Calculated properties

hybrid DFT (HSE06) predicts that BaMgSO in P21/m (on the lattice of BaMnSO) has a calculated bandgap energy of 3.6 eV.

HSE06+D3(BJ) predicts that Zr3S5Te in P3m1 (+3% uniaxial strain along [11-20], other dimensions held) has a D(E) averaged from about 0.2 eV below to about 0.2 eV above EF of 0.139 states/eV per atom, an energy relative to the unstrained structure of 8.200 meV per atom and a σ_uniaxial (tensile > 0) of 3.752 GPa.

hybrid DFT (HSE06) predicts that Sr4Sb3AsH4 in Cm has a formation enthalpy of -0.7 eV atom⁻¹.

r²SCAN+rVV10 gives Cd4S3Te in Cm, #8 (uniaxial strain ∥ [100]: -1.5%) a volume of 27 Å^3/atom.

DFT (PBEsol) predicts that ZrHf2B6 in P6/mmm, #191 has an electron-phonon resistivity at 300 K of 5 μΩ cm.

CAM-B3LYP+SOC gives K2InI5 in C2, #5 (remark: without LO-TO splitting) an ω_max(Γ) of 179 cm^-1.

r²SCAN+D3(BJ) predicts that AgAsCO in P21/m has a formation enthalpy of 0.0 eV atom⁻¹.

DFT (PBEsol) gives Zr2HfIn3 in P4/mmm, #123 a formation enthalpy of -0.3 eV atom⁻¹.

DFT (r2SCAN) predicts that AgIn4AlSe8 in P-42m has a formation enthalpy of -0.7 eV atom⁻¹.

rVV10 predicts that InAlGa2TeSe3 in Cm (+1.6% biaxial strain in the (100) plane, other dimensions held) (remark: without LO-TO splitting) has an ω_max(Γ) of 343 cm^-1.

hybrid DFT (HSE06) gives MgHgS2 in P3m1, #156 (uniaxial strain ∥ [1-100]: +2.25%) a calculated bandgap energy of 1.4 eV.

PET-MAD-S 1.6 (machine-learned potential) gives GaAlNP in Pmc21 a G_VRH of 72.73 GPa, a Young's modulus E in the Hill approximation of 182.9 GPa, a Hill-averaged Poisson ratio of 0.258, a Vickers hardness HV from an empirical formula of 10.98 GPa, a polycrystalline P-wave velocity of 7.553 km s⁻¹ and a shear sound speed (polycrystalline) of 4.316 km s⁻¹.

SCAN+rVV10 gives WC-type WN a D(E) averaged from about 0.4 eV below to about 0.4 eV above EF of 0.510 states/eV per atom.

DFT-LDA predicts that InAl4P4Sb in R3m has a lowest optical phonon frequency at Γ (imaginary shown as negative) of 40.96 cm^-1.

DFT (r2SCAN) gives InAl2PAs2 in Imm2, #44 (pressure: 2 GPa) an a-axis lattice constant of 4.033 Å, a b-axis length of 12.05 Å, a lattice constant c of 5.702 Å, a theoretical density of 4.190 g cm⁻³, an average nearest-neighbor distance of 2.405 Å and a shortest Al–X distance (X in the first shell) of 2.344 Å.

SevenNet-l3i5+D3(BJ) (machine-learned potential) predicts that Rh4Sb3AsSe4 in R3, #146 has a volume of 19 Å^3/atom.

DFT (r2SCAN) gives Na2LaYTe4 in P2/m, #10 a volume of 33 Å^3/atom.

DFT (PBEsol) gives NaGeCl3 in R3c, #161 (+0.75% isotropic strain within the (0001) plane) (remark: without LO-TO splitting) an ω_max(Γ) of 290 cm^-1.

DFT (PBEsol) gives Nb2Ni3Co in R-3m, #166 (pressure: 7.5 GPa) a volume of 12 Å^3/atom.

DFT (PBEsol) gives Cs2RbNa3As2 in R-3m a volume of 39 Å^3/atom.

optB88-vdW predicts that Sr3AlO in Pm-3m, #221 has a volume of 27 Å^3/atom.

r²SCAN+SOC gives TaMoPd2 in Cmmm, #65 a D(E) averaged from about 0.2 eV below to about 0.2 eV above EF of 0.653 states/eV per atom and a Fermi-surface average of vF of 4.222 10⁵ m/s.

PET-OMAD-S (machine-learned potential) gives Pb3Ge2SeTe4 in R3m, #160 a volume of 29 Å^3/atom.

SevenNet-0 (machine-learned potential) gives Ti2MoCu in P4/mmm, #123 a G_VRH of 20.41 GPa, a Young's modulus E in the Hill approximation of 58.18 GPa, an elastic tensor component C11 of 177.8 GPa, an elastic tensor component C12 of 115.1 GPa, an elastic tensor component C13 of 110.6 GPa and an elastic tensor component C33 of 149.2 GPa.

rVV10 gives SrCa2SiCl2 in Immm, #71 a volume of 28 Å^3/atom.

DFT-LDA predicts that In4BiSb3 in I4mm, #107 (remark: doubtful: it relaxed to a cell whose proportions differ from the given one's by over 8%) has a lowest optical phonon frequency at Γ (imaginary shown as negative) of 31.81 cm^-1.

DFT (PBEsol) predicts that Cu8Ge in I4/mmm, #139 has a volume of 12 Å^3/atom.

DFT (r2SCAN) gives Rb2PdSeS in C2/m (remark: doubtful) a harmonic average of the effective mass of holes over crystal directions of 1.738 m_0.

r²SCAN+D3(BJ)-ATM predicts that CaMgVI6 in P312 has a volume of 36 Å^3/atom.

DFT (r2SCAN) predicts that Cd2Zn5S4Se3 in R3m, #160 has a volume of 23 Å^3/atom.

HSE06+BSE gives SrSnO3 in Cmcm, #63 a refractive index n at 589 nm with electron-hole interaction of 2.050.

BEEF-vdW gives Ca2MgAsClI2 in Pm, #6 a volume of 39 Å^3/atom.